Computed values

MS2 predicts that tetragonal CuMnVF$_{6}$ (P4$_{2}$nm) has a net spin moment of 0.8 μB/atom.